Calculated properties

Calculations on La3GeN(1 0 0) (P4/mbm) (7.0 Å slab) with r²SCAN yield a mean nearest-neighbor separation of 2.547 angstrom, a slab thickness d between the centres of the outermost atoms of 6.143 angstrom and a shortest nearest-neighbor distance of 2.231 angstrom. With HSE, we obtain for Mg2AgAlSe4(1 0 0) (I-42m) (11.9 Å slab) a mean nearest-neighbor separation of 2.430 angstrom, a slab thickness d between the centres of the outermost atoms of 12.23 angstrom and a shortest nearest-neighbor distance of 2.308 angstrom. Calculations on Sc4ZrRh(1 1 0) (C2/m) (12.6 Å slab) with r²SCAN yield a mean nearest-neighbor separation of 2.738 angstrom, a slab thickness d between the centres of the outermost atoms of 11.90 angstrom and a shortest nearest-neighbor distance of 2.537 angstrom. With r²SCAN, we obtain for the (0 1 0) surface plane of LaAlO3 (lanthanum aluminate) (C2/c) (9.8 Å slab) a mean nearest-neighbor separation of 1.865 angstrom, a slab thickness d between the centres of the outermost atoms of 9.481 angstrom and a shortest nearest-neighbor distance of 1.723 angstrom. With GGA-PBEsol, we obtain for MoFe2Al(1 1 0) (Fm-3m) (4.1 Å slab) (remark: not the ground state) a mean nearest-neighbor separation of 2.352 angstrom, a slab thickness d between the centres of the outermost atoms of 2.429 angstrom and a shortest nearest-neighbor distance of 2.294 angstrom. Calculations on a slab model of the (001) surface of Sc5Bi4Se (approximately 15 Å thick, indexed in the ordered unit cell, with As on the outermost Bi sites) with GGA-PBEsol yield a mean nearest-neighbor separation of 2.807 angstrom, a thickness d from the bottommost to the topmost atom of 11.34 angstrom and a substituent–host NN distance in the slab of 2.784 angstrom. Calculations on La2Rh2Au(1 1 0) (Cmmm) (7.6 Å slab) with r²SCAN yield a mean nearest-neighbor separation of 2.731 angstrom, a slab thickness d between the centres of the outermost atoms of 6.209 angstrom and a shortest nearest-neighbor distance of 2.687 angstrom. With GGA-PBEsol, we obtain for a slab model of the (101) surface of BaMgAu (approximately 12 Å thick, indexed in the ordered unit cell, with Cu on the outermost Au sites) a mean nearest-neighbor separation of 2.905 angstrom, a thickness d from the bottommost to the topmost atom of 10.61 angstrom and a substituent–host NN distance in the slab of 2.550 angstrom. With HSE, we obtain for In2Ga2P3As(11-20) (P3m1) (6.0 Å slab) a mean nearest-neighbor separation of 2.425 angstrom, a slab thickness d between the centres of the outermost atoms of 4.794 angstrom and a shortest nearest-neighbor distance of 2.304 angstrom. Calculations on ZnSb2(1 0 0) (P4_32_12) (8.9 Å slab) with HSE yield a mean nearest-neighbor separation of 2.665 angstrom, a slab thickness d between the centres of the outermost atoms of 8.357 angstrom and a shortest nearest-neighbor distance of 2.637 angstrom. With r²SCAN, we obtain for Zr6N2O(0 0 1) (Pnnm) (9.7 Å slab) a mean nearest-neighbor separation of 2.186 angstrom, a slab thickness d between the centres of the outermost atoms of 8.139 angstrom and a shortest nearest-neighbor distance of 2.068 angstrom. With r²SCAN, we obtain for BaPt2GeBi(1 0 0) (P2_1/m) (19.1 Å slab) a mean nearest-neighbor separation of 2.699 angstrom, a slab thickness d between the centres of the outermost atoms of 17.38 angstrom and a shortest nearest-neighbor distance of 2.445 angstrom.